Simulation summary

Compound	Case	Theory	Remark	Result
an O vacancy with added NH near the interface of amorphous HfO2 on amorphous InGa3Zn2O8	0.2 Å into the amorphous HfO2 from interface 1	r²SCAN	one site in one model; a metastable level in HSE06; the glass itself may hold the carrier; the same calculation in HSE06 missed its lab check	Et − Ev (+1/0), a-InGa₃Zn₂O₈ 0.97 eV
Ti on Ga's site with added H near the interface of amorphous Al2O3 on amorphous InGa3Zn2O8	2.2 Å into the amorphous InGa3Zn2O8 from interface 1	HSE	one site in one model; one charge is only metastable; the glass itself may hold the carrier; this method missed its lab check	Et − Ev (+2/+1), a-InGa₃Zn₂O₈ 3.07 eV; Et − Ev (+1/0), a-InGa₃Zn₂O₈ 3.34 eV